hybrid DFT (HSE06) predicts that a Ru(Ge) center in Ge4Se3S in No. 2 (ordered alloy, 2i site coordinated by 1 S and 2 Se, mean distance 2.53 Å) (remark: a charge may not be stable) has a full width at half maximum of the emission band at 300 K for hole capture at charge -1 of 0.35 eV.

hybrid DFT (HSE06) gives an Ag(Li) center in ferroelectric LiTaO3 in No. 161 (remark: a charge may not be stable) a full width at half maximum of the emission band at 300 K for electron capture at charge +1 of 0.76 eV.